Calculated properties

When orthorhombic CaPd2Bi (Pmmn, no. 59) is calculated with r²SCAN, the reflectance at 450 nm is 46 %, the reflectance at 550 nm is 51 %, the reflectance at 633 nm is 52 % and the reflectance at 650 nm is 52 %. When orthorhombic InRh3O6 (Cmmm, no. 65) is calculated with r²SCAN, the electric field gradient Vzz at In is 17.0 ×10²¹ V/m², the asymmetry parameter of the electric field gradient at In is 0.24, the In quadrupolar coupling magnitude is 317 MHz and the highest zero-field quadrupole resonance frequency of the In nuclei is 52.5 MHz. We ran r²SCAN on Hf3Rh2C2 (I4/mmm) and found that its volume-normalised absorption cross-section of a small spherical particle in water over 400–700 nm is 13 μm²/μm³ and its volume-normalised absorption cross-section of a small spherical particle in water over 700–1350 nm is 6.7 μm²/μm³. We ran r²SCAN+rVV10 on CaAtBr (C2/m) and found that its density of states effective mass of holes is 3.6 m₀, its hole effective density of states (Nv) at 300 K is 1.7e+20 cm⁻³ and its energy offset between the first and second valence bands is 0.02 eV.